Computed values

At the rev-vdW-DF2//r2SCAN+rVV10 level, the reaction O-Fe(iPr-amd)* + H2O + H2O → O-Fe(OH)* + HiPr-amd + H2O (co-reactant's ligand exchange; following O-H* + Fe(iPr-amd)2 → O-Fe(iPr-amd)* + HiPr-amd; the grafted Fe is bonded to one O and one OH of the surface; iPr-amd = N,N'-diisopropylacetamidinato) on α-cristobalite SiO2(101) with 4.9 single silanols per nm² (1.63 nm² cell) (remark: not checked against measurements) shows an E_coads of both molecules before reaction, negative = bound of -1.24 eV, a net reaction energy including product desorption, from separated reactants to separated products of 0.57 eV, a reaction energy from separated reactants to separated products, best site found of 0.34 eV, an E(adsorbed products) − E(separated reactants), before desorption of -1.34 eV and an overall ΔE for desorbing the two volatile by-products of 1.91 eV. At the rev-vdW-DF2 level, Cu(cyclo[CCHCHCHCH]) adsorbed on Cu(111) (remark: this method missed its lab check; an adsorbate's ring lies on the surface, and has nearly left its metal) shows a formation energy, ΔE_form, using solid Cu, CH4 gas and H2 gas as references of 6.76 eV. According to PBEsol on r2SCAN geometries, interstitial antimony diffusion in NbC (space group Fm-3m, cubic) (remark: not checked against measurements; the ideal crystal is unstable in this method) has a ΔE (true interstitial − most stable form, on a host atom's site) of 3.39 eV. According to r2SCAN+rVV10, rock salt ZnO with La on 4.17% of the cation sites and compensating vacancies on 2.08% of the cation sites (stress-free, one quasi-random Zn45La2O48 cell) has a volume per cation site of 19.97 Å^3. At the r2SCAN with HSE06 band edges level, I on As's site in Al8SbAs7 (space group F-43m) (an ordered alloy, on the 4b site with 4 Al neighbours at a mean 2.48 Å, in the growth that favours it most, with chemical potentials relative to the elements of -1.06 eV for I and -1.25 eV for As) (remark: not converged with the cell's size; not checked against measurements) shows a defect formation energy ΔHD,q (q = +2, EF = EV) of 0.12 eV, a defect formation energy ΔHD,q (q = +1, EF = EV) of 1.50 eV, a defect formation energy ΔHD,q (q = 0, EF = EV) of 2.91 eV and a formation energy ΔEf with the Fermi level at the center of the bandgap of 1.77 eV. According to ωB97X-D3(BJ), the transition state for gas-phase oxidative addition of H2 to CoH(PF3)3 to give CoH3(PF3)3 (step 2 of the 2-step singlet mechanism) has an internuclear distance R(H-H) of the bond that undergoes scission of 1.38 Å, a Mayer bond order of the hydrogen–hydrogen bond that breaks during the reaction of 0.21, a Co-H bond distance (bond that forms during the reaction) of 1.46 Å and a MBO(Co–H) for the bond formed during the reaction of 0.66. At the r2SCAN meta-GGA level, a Zn atom (bonded to 4 O; 3.63 Å from the defect) at interstitial H (charge -1; as H on metal; nearest metals Zn at 1.7 Å, Zn at 1.8 Å, Zn at 1.9 Å, Zn at 2.6 Å and Zn at 3.3 Å) in a-GaZnO (Ga:Zn = 1:2) (remark: such values missed their lab check; a learned potential made the glass; usually not the lowest form at this charge; the sign means little, as η is near 1) shows a ⁶⁷Zn C_Q of -19.6 MHz and an asymmetry parameter of the nuclear quadrupole interaction of 0.98. According to B2GP-PLYP-D3(BJ)//ωB97X-D3(BJ), the gas-phase dissociative ionization e⁻ + Mo(NtBu)2(NMe2)2 → Mo(NtBu)2(NMe2) + NMe2⁺ (rearranged) + 2 e⁻ (remark: not checked against measurements) has a thermochemical onset at 0 K of 9.18 eV. According to DD-PBE0 on HSE06 geometries, silicon-site arsenic complexed with carbon-site boron in 4H-SiC (4H polytype, charge +1, spin 1/2, on the quasi-cubic site of C and the quasi-cubic site of Si, about C1 symmetry, nucleus: Si with 3 C at 1.88 to 1.89 Å and 1 B at 1.93 Å, 1.93 Å from the atom with the most spin) (remark: probably depends on the cell's size) has a Voronoi spin population of the atom of 0.002 electrons. According to r2SCAN+rVV10//rev-vdW-DF2, CH3CH2I* → CH2CH2I* + H* on Ru(0001) with 1.3 1,5-cyclooctadiene molecules per nm² preadsorbed (1.59 nm² cell, cod: 1,5-cyclooctadiene) (remark: the same calculation in rev-vdW-DF2 missed its lab check on clean surfaces' barriers; any barrier to entering the layer is left out; the saddle is mainly another motion than the bond's breaking; a reactant or product has no intact minimum; further bonds break past the saddle) has an energy of the activated complex relative to the reactant in the gas phase of -1.28 eV. According to HSE06 hybrid DFT, an In vacancy near the interface of Al2O3 on As-terminated In0.5Ga0.5As(001) (2.3 Å into the In0.5Ga0.5As from interface 2, the lower As-terminated (001) face of In0.5Ga0.5As against Al2O3, at a site bonded to 4 As) (remark: one site in one model; shallow levels aren't counted; the defect moves or rebonds away from this site) has a thermodynamically stable charge state for all Fermi levels in the In0.5Ga0.5As gap of 1 e. According to RPBE on rescaled r2SCAN geometries, an isolated [100] nanowire with a diameter of 0.83 nm, made of AuAl2 (space group Fm-3m, cubic) (modeled as a periodic Al12Au6 cell of 18 atoms) (remark: not checked against measurements) has an energy per atom relative to the bulk crystal at 0 K of 0.642 eV atom⁻¹ and an excess energy per unit nominal surface area at 0 K of 1.15 J m-2. At the r2SCAN on r2SCAN+rVV10 geometries level, an N atom (in a molecule with no bond to the surface; bonded to 2 C and Si; accepting an H bond from O; one of 3 alike) of intact adsorbed SiH(NMe2)3 on hydroxylated (0001) surface of α-Al2O3 with a bridging OH density of 15.3 nm⁻² (at a coverage of 0.73/nm²) shows an atoms-in-molecules (AIM) charge on N in the ground state of -1.52 e, a Bader charge on core-ionised N, counting the hole's positive charge of -1.32 e, a ΔN_Bader of the adsorbate (core-hole state minus ground state, overestimates charge transfer) of 0.08 and a highest minus lowest initial-state N 1s core-level shift (CLS) among like atoms of 0.09 eV. According to r2SCAN with HSE06 band edges + a polaron self-interaction correction, dysprosium-site strontium in cubic Dy2O3 (Wyckoff 8a site with 6 O neighbours, mean distance 2.28 Å, under the most favourable growth conditions, Δμ_Sr = -4.89 eV and Δμ_Dy = -7.83 eV relative to the elemental phases) (remark: the guest's 4f shell is frozen; not checked against measurements) has a defect formation energy ΔHD,q (q = 0, EF = EV) of 1.67 eV. At the r2SCAN meta-GGA level, an added In atom in ZrC (space group Fm-3m) (having taken the site of one C, which it pushed off) shows a q_Bader(In) of -0.30 e, a local magnetic moment on In of 0 μB, a defect relaxation volume of 25.5 Å^3, a shortest In-C interatomic distance of 2.26 Å and a shortest In-Zr interatomic distance of 2.61 Å. According to r2SCAN on r2SCAN+rVV10 geometries, the (010) 180° DW in polar Pca21-phase Hf0.857Y0.071Nb0.071O2 (tetragonal component switched, polar layers matched across the boundary, locally orthorhombic Pbca, one sample of random alloy disorder on 168 sites) (remark: not checked against measurements) has a σDW of -33 mJ/m² and a mean wall-motion energy barrier, wall kept planar, one step, with O crossing the cation plane of 277 mJ/m².